DFT-r2SCAN predicts that orthorhombic molybdenum chromium silicide (MoCr₂Si₆) (#21) has an rms displacement of Mo along the a axis at 298 K of 0.041 Å, a u_rms(Mo) along b at 298 K of 0.044 Å, a u_rms,∥c(Mo, 298 K) of 0.046 Å, an rms displacement of Cr along the a axis at 298 K of 0.051 Å, a u_rms(Cr) along b at 298 K of 0.049 Å and a u_rms,∥c(Cr, 298 K) of 0.050 Å.

r2SCAN+rVV10 predicts that orthorhombic barium strontium zinc sulfide (BaSrZnS₃) (#62) has an rms displacement of Zn along the a axis at 298 K of 0.095 Å, a u_rms(Zn) along b at 298 K of 0.102 Å, a u_rms,∥c(Zn, 298 K) of 0.097 Å, an rms displacement of S along the a axis at 298 K of 0.093 Å, a u_rms(S) along b at 298 K of 0.096 Å and a u_rms,∥c(S, 298 K) of 0.096 Å.

r2SCAN+rVV10 gives Cu2MgSnTe4 (I-42m) a u_rms,∥c(Te, 298 K) of 0.112 Å and a root-mean-square displacement of tellurium perpendicular to the c axis at 298 K of 0.118 Å.

r2SCAN+rVV10 gives Bi-I a u_rms,∥c(Bi, 298 K) of 0.129 Å and a root-mean-square displacement of bismuth perpendicular to the c axis at 298 K of 0.124 Å.

DFT-r2SCAN predicts that SrSeO4 (Cmcm) has an rms displacement of Sr along the a axis at 298 K of 0.108 Å, a u_rms(Sr) along b at 298 K of 0.085 Å, a u_rms,∥c(Sr, 298 K) of 0.093 Å, an rms displacement of Se along the a axis at 298 K of 0.098 Å, a u_rms(Se) along b at 298 K of 0.080 Å and a u_rms,∥c(Se, 298 K) of 0.093 Å.

DFT-r2SCAN predicts that monoclinic yttrium gallium oxide (YGaO₃) (#15) has an rms displacement of O along the a axis at 298 K of 0.088 Å, a u_rms(O) along b at 298 K of 0.091 Å and a u_rms,∥c(O, 298 K) of 0.083 Å.

DFT-r2SCAN gives tetragonal Ag₂CuSbS₄ (#121) a u_rms,∥c(S, 298 K) of 0.123 Å and a root-mean-square displacement of sulfur perpendicular to the c axis at 298 K of 0.127 Å.

r2SCAN+U predicts that orthorhombic magnesium scandium molybdenum oxide (MgScMoO₄) (#74) has an rms displacement of Mg along the a axis at 298 K of 0.073 Å, a u_rms(Mg) along b at 298 K of 0.072 Å, a u_rms,∥c(Mg, 298 K) of 0.072 Å, an rms displacement of Sc along the a axis at 298 K of 0.061 Å, a u_rms(Sc) along b at 298 K of 0.071 Å and a u_rms,∥c(Sc, 298 K) of 0.067 Å.

r2SCAN+rVV10 gives orthorhombic cesium lithium mercury sulfide (CsLiHgS₂) (#67) an rms displacement of Hg along the a axis at 298 K of 0.125 Å, a u_rms(Hg) along b at 298 K of 0.143 Å, a u_rms,∥c(Hg, 298 K) of 0.141 Å, an rms displacement of S along the a axis at 298 K of 0.144 Å, a u_rms(S) along b at 298 K of 0.139 Å and a u_rms,∥c(S, 298 K) of 0.139 Å.

DFT-r2SCAN predicts that xenotime YPO4 (I41/amd) has a u_rms,∥c(Y, 298 K) of 0.053 Å, a root-mean-square displacement of yttrium perpendicular to the c axis at 298 K of 0.066 Å, a u_rms,∥c(P, 298 K) of 0.050 Å, a root-mean-square displacement of phosphorus perpendicular to the c axis at 298 K of 0.064 Å, a u_rms,∥c(O, 298 K) of 0.070 Å and a root-mean-square displacement of oxygen perpendicular to the c axis at 298 K of 0.087 Å.

DFT-r2SCAN predicts that orthorhombic intermetallic MnPt₅ (#65) has an rms displacement of Mn along the a axis at 298 K of 0.070 Å, a u_rms(Mn) along b at 298 K of 0.073 Å, a u_rms,∥c(Mn, 298 K) of 0.074 Å, an rms displacement of Pt along the a axis at 298 K of 0.065 Å, a u_rms(Pt) along b at 298 K of 0.064 Å and a u_rms,∥c(Pt, 298 K) of 0.064 Å.

r2SCAN+U predicts that hexagonal manganese tin oxide (Mn₃SnO₈) (#186) has a u_rms,∥c(Mn, 298 K) of 0.064 Å, a root-mean-square displacement of manganese perpendicular to the c axis at 298 K of 0.053 Å, a u_rms,∥c(Sn, 298 K) of 0.055 Å, a root-mean-square displacement of tin perpendicular to the c axis at 298 K of 0.061 Å, a u_rms,∥c(O, 298 K) of 0.074 Å and a root-mean-square displacement of oxygen perpendicular to the c axis at 298 K of 0.067 Å.